According to DFT (PBEsol), rock salt CMo (in the NbC lattice) (remark: without LO-TO splitting) has a highest-frequency Γ mode without LO–TO splitting of 295 1/cm.

According to DFT-LDA, AlAsGaSb [Pmm2, No. 25] (remark: without LO-TO splitting) has a highest-frequency Γ mode without LO–TO splitting of 352 1/cm.

According to DFT (PBEsol), BaClSb [Cc, No. 9] (remark: without LO-TO splitting) has a highest-frequency Γ mode without LO–TO splitting of 159 1/cm.

At the MACE-MPA-0 (machine-learned potential) level, Cd3MgO6Zn2 [P31m, No. 157] (+0.5% uniaxial deformation along [11-20]) (remark: without LO-TO splitting) shows a highest-frequency Γ mode without LO–TO splitting of 522 1/cm.

According to DFT (PBEsol), zinc blende AlP [F-43m, No. 216] (+1.6% isotropic strain within the (110) plane) (remark: without LO-TO splitting) has a highest-frequency Γ mode without LO–TO splitting of 427 1/cm. In the lab, unstrained AlP (zincblende, F-43m) shows a zone-centre TO phonon of 54.62 meV (300 K).

According to MACE-MPA-0+D3(BJ) (machine-learned potential), AgO3S [P2_1/m, No. 11] (remark: without LO-TO splitting) has a highest-frequency Γ mode without LO–TO splitting of 1082 1/cm.

At the PET-OMAD-S (machine-learned potential) level, Cd4SSe2Te [P3m1, No. 156] (-1% isotropic strain within the (0001) plane) (remark: without LO-TO splitting) shows a highest-frequency Γ mode without LO–TO splitting of 269 1/cm.

According to PET-OMat-S (machine-learned potential), a nanosheet of MoTe2 (under an in-plane biaxial strain of +2.4%) (remark: without LO-TO splitting) has a highest-frequency Γ mode without LO–TO splitting of 284 1/cm.